Within r2SCAN meta-GGA, tetragonal Ti₄CoCu (space group P4/mmm) is found to have a DOS within ~0.2 eV of EF of 0.598 states/eV per atom, a spin polarization ratio near the Fermi energy of 3.02 % and a highest spin magnetic moment among all atomic sites of 1.167 Bohr magnetons.

Within PBEsol+DMFT, tetragonal ZrNbCoSi₂ (space group I-4m2) is found to have a largest long-lived d-shell local moment in the paramagnetic state of 0.684 Bohr magnetons, a maximum instantaneous local moment of a d shell of 1.737 Bohr magnetons and a mass enhancement factor of 1.593.

tetragonal ordered Mg₀.₅Zn₀.₅PbS₂ (space group I-4) (pressurized to 3 GPa) was studied in PET-OMAD-S (machine-learned potential), where its mean atomic volume equals 21.6 A^3/atom.

Within r2SCAN meta-GGA, orthorhombic MnCo₂B₄ (space group Immm) (magnetic configuration: parallel) (remark: doubtful) is found to have a mean atomic volume of 7.6 A^3/atom.